compound, case, theory, remark, result
amorphous In-Ga-Zn oxide (In:Ga:Zn = 10:1:1), "O atom (bonded to 3 In; 3.59 Å from the defect) at an O vacancy (charge 0; the missing O was bonded to 3 In; nearest metals In at 1.3 Å, In at 1.9 Å, In at 2.5 Å, In at 3.6 Å and In at 3.6 Å)", r2SCAN, such values missed their lab check; a learned potential made the glass; includes a lasting rearrangement of the glass, C_Q(¹⁷O) 4.76 MHz; asymmetry parameter of the nuclear quadrupole interaction 0.70
amorphous 1:3:2 indium-gallium-zinc oxide, "In atom (neighbours O at 2.11, 2.12, 2.15 and 2.19 Å; H at 1.80 Å; nearest metal Zn at 3.00 Å; 1.8 Å from the defect) at interstitial H (charge -1; as H on metal; nearest metals In at 1.8 Å, Zn at 2.0 Å, In at 2.8 Å, Ga at 2.9 Å and Zn at 3.2 Å)", r2SCAN, "such values missed their lab check, which had only other elements; a learned potential made the glass; usually not the lowest form at this charge", indium-115 quadrupolar coupling C_Q -79 MHz; asymmetry parameter of the nuclear quadrupole interaction 0.80
Na_i in amorphous Al2O3, "q = +1 e, averaged over the simulation cells", r2SCAN, a learned potential made the glass, "Bader charge of sodium (Na) at the beginning of the diffusion hop 0.87 e; M_tot at the migration IS 0 μ_B; d_min(Na–X), X = any atom, migration initial state 2.25 Å; host strain energy at the start of the migration path 0.68 eV"
"HCl-covered GaN(10-10) (9.1 HCl/nm², initially bare)", 0.99 nm² supercell, r2SCAN+rVV10, "a rebuilt layer, which a real surface needn't reach", number of broken back bonds per cell 3
a-InGaZnO4 at a low density of 5.24 g/cm³, "H atom (neighbours Zn at 1.79 Å (which has 3 O), In at 1.94 Å (5 O); nearest O at 2.73 and 2.86 Å) at an O vacancy holding one H (charge +1; as H on metal; the missing O was bonded to 1 In, 1 Ga and 1 Zn; nearest metals Zn at 1.8 Å, In at 2.0 Å, Ga at 2.8 Å, Zn at 3.0 Å and Zn at 3.3 Å)", LAK on r2SCAN geometries, "such values missed their lab check, which had only other elements; a learned potential made the glass; the structure isn't a minimum in HSE06", nuclear quadrupole coupling constant C_Q of ²H 0.057 MHz; asymmetry parameter of the nuclear quadrupole interaction 0.11
"initially bare β-Si3N4(10-10), after adsorbing 6.8 HF per nm²", 1.32 nm² cell, r2SCAN+rVV10, "a rebuilt layer, which a real surface needn't reach", "mean Bader charge on the unmodified surface, lifted N bonded to 3 added H -2.28 e; Bader charge after modification (mean), lifted surface N bonded to 3 added H -1.09 e"
Si(111) with one H on each top Si atom, "etch step (*Si)Si(OH)3 + HF(g) → *SiH + SiF(OH)3(g) (HF breaking the last Si-Si back bond; once the site has reacted with 2 H2O), 1.15 nm² supercell", ωB97M-V//r2SCAN+rVV10 with a CCSD(T) cluster correction, r2SCAN+rVV10 missed its lab check on barriers, "E(TS) − E(adsorbed state) 1.91 eV; E_TS relative to the separated reactants 1.44 eV; activation energy of the reverse reaction, measured from the adsorbed products 3.65 eV"
pristine W(110), "bis(ethylcyclopentadienyl)ruthenium adsorbed on a full inhibitor layer of ethanol (bound by EtOH → C2H5O* + ½ H2; 6.7 per nm²), surface cell area 1.48 nm²", transition-state theory on r2SCAN+rVV10, not checked against measurements; with estimated vibrations, "activation energy of non-dissociative desorption at 250 °C (Arrhenius) 0.54 eV; log₁₀ of the Arrhenius prefactor for desorption of the intact molecule, in s⁻¹, at 250 °C 18.2; log10 k_des (k_des in s⁻¹) for desorption of the intact molecule at 150 °C 11.8; log10 k_des (k_des in s⁻¹) for desorption of the intact molecule at 250 °C 13.0"